Simulation summary

Calculations on a full inhibitor layer of tris(dimethylamino)(methyl)silane (bound by SiMe(NMe2)3 → SiC7H20N3* + ½ H2) on bare Cu(111) (1.48 nm² cell, 2.0 molecules per nm²) with r2SCAN+rVV10 (remark: the full layer is unfavourable at 200 °C and 100 Pa; this layer may not form) yield an average carbon–copper distance for the bonds that attach the adsorbate to the surface of 2.09 Å, a mean Bader charge of the largest adsorbed fragment of a molecule of -0.10 e and a difference in cell dipole moment, inhibited minus uninhibited surface (positive if its positive end points outward) of 1.35 e Å.